| compound | theory | remark | adsorption energy (negative if bound) [eV] | formation energy (against CH4(g), SiH4(g), H2O(g) and H2(g)) [eV] |
|---|---|---|---|---|
| Si(CH3)3(OH)/Mo(110) adsorption system | optB88-vdW//rev-vdW-DF2 | the same calculation in rev-vdW-DF2 missed its lab check | -1.09 | -1.30 |